DFT results

Calculations on H6VO3F3 in R3m (at 6 GPa) with HSE06 yield a net spin moment of 0.15 μ_B/atom.

With r²SCAN, we obtain for Ba4AsSe3 in Pm-3m a VRH Poisson's ratio of 0.279, a longitudinal sound velocity v_l (polycrystalline) of 3.613 km/s, a polycrystalline transverse sound velocity of 2.001 km/s and an elastic Debye temperature θ_D of 199.5 K.

With LDA (VWN), we obtain for In2AlP2Sb in P-3m1 a near-Fermi-level density of states (DOS, window half-width ≈ 0.2 eV) of 0.394 states/eV per atom.

Calculations on Ir3Co2 in I4/mmm with r²SCAN yield a mass per unit volume of 17.68 g/cc, an average nearest-neighbor distance of 2.604 Å, a unit-cell edge length a of 2.684 Å, a lattice constant c of 18.12 Å and an average Co-site bond length (12 nearest neighbors) of 2.631 Å.

With MACE-MPA-0 (machine-learned potential), we obtain for Zn2SiTe4 in I-42m a C44 of 23.08 GPa, a VRH Poisson's ratio of 0.273, a longitudinal sound velocity v_l (polycrystalline) of 3.130 km/s, a polycrystalline transverse sound velocity of 1.749 km/s and an elastic Debye temperature θ_D of 184.2 K.

With SevenNet-0 (machine-learned potential), we obtain for Li2YScTe4 in P2/m a volume per atom of 27.6 A^3/atom.

With EAM (force field), we obtain for Pt7Al in Fm-3m (+1% [111] uniaxial strain) a volume per atom of 15.1 A^3/atom.

With MACE-MPA-0 (machine-learned potential), we obtain for Al2SSe2 in Cc (+1% [001] uniaxial strain) a volume per atom of 24.9 A^3/atom.

Calculations on WRh3 in P63/mmc with r²SCAN+rVV10 (remark: doubtful: it includes the strain energy of another functional's geometry) yield an E_f of -0.27 eV per atom.

With HSE06, we obtain for Cu2CoI4 in Fmm2 a calculated band-gap energy of 2.33 eV.

With r²SCAN, we obtain for MnRuSi2 in P21 an E_f of -0.50 eV per atom.

With PET-OMat-S (machine-learned potential), we obtain for Hf3FeNi2 in P4/mmm a G_VRH of 43.55 GPa, a modulus of elasticity (Hill average) of 118.9 GPa, a C11 of 198.6 GPa, a C12 of 114.6 GPa, a C13 of 124.7 GPa and a C33 of 202.5 GPa.